According to r2SCAN, B on In's site next to interstitial H in zinc-blende InP (space group F-43m) (charge +1, C3v symmetry, atom: the defect's B, with 3 P and 1 H as neighbours) has a largest principal self-force constant with all other atoms frozen of 13.9 eV/Å², an on-site force constant along the intermediate principal axis (all other atoms fixed) of 13.9 eV/Å² and a self-force constant along the softest principal axis with the rest of the lattice frozen of 5.73 eV/Å².
According to r2SCAN, a silicon dopant on an aluminum site paired with a beryllium dopant on an aluminum site in AlAs (charge 0, Cs symmetry, atom: the defect's Si, with 4 As as neighbours) has a largest principal self-force constant with all other atoms frozen of 12.3 eV/Å², an on-site force constant along the intermediate principal axis (all other atoms fixed) of 11.8 eV/Å² and a self-force constant along the softest principal axis with the rest of the lattice frozen of 11.6 eV/Å².